[r2SCAN meta-GGA] trigonal Ti4Pt13Au3 in P-3m1: average volume per atom = 15.4 A^3/atom
[r2SCAN meta-GGA] monoclinic Sc2Hf3N6 in C2/m: volumetric mass density = 8.54 g/cm3, signed distance to the hull of all other phases (positive above) = 55 meV atom⁻¹, crystal binding energy relative to isolated atoms = 7.04 eV atom⁻¹